Calculations on BiCu2PS2 (I4/mmm) with MACE-MPA-0 (machine-learned potential) (remark: without LO-TO splitting) yield a highest zone-center phonon of 253 cm⁻¹.
Calculations on orthorhombic Sn₂PbBaO₆ (Pmm2, no. 25) with PBE+D3(BJ) yield a volume of 15 Å³ per atom.
With WC, we obtain for Heusler AlMn₂V (Fm-3m, no. 225) (remark: doubtful) a density of states within about 0.2 eV of the Fermi level of 0.714 states/eV per atom, a mean Fermi velocity of 2.237 10⁵ m/s, a spin polarisation near the Fermi level of -91.05 % and a largest spin moment on one atom of 1.298 μB. In experiments on AlMn2V (Fm-3m), the ordered moment is 1.5 μB (L21, for Mn, 298 K, neutron powder diffraction).
Calculations on a sheet of InS (+2.4% uniaxial strain along a shortest lattice vector, other dimensions held) with PBEsol yield an electron affinity of 4.7 eV.
Calculations on kyanite (Al₂SiO₅) (P-1, no. 2) with PBE0 yield a computed band gap of 7.9 eV. In experiments on Al2SiO5 (P-1), the band gap is 9.4 eV (kyanite, 300 K, normal-incidence specular reflectance).
Calculations on a 2D sheet of GaN (gallium nitride) with MS2 yield a mean in-plane Young's modulus of the sheet of 120.2 N/m.
With PBEsol, we obtain for tetragonal Pt₂AgTi (P4/mmm, no. 123) a formation energy of -0.5 eV per atom.
With MACE-MPA-0 (machine-learned potential), we obtain for orthorhombic GaFe₂O₄ (Imma, no. 74) a volume of 11 Å³ per atom.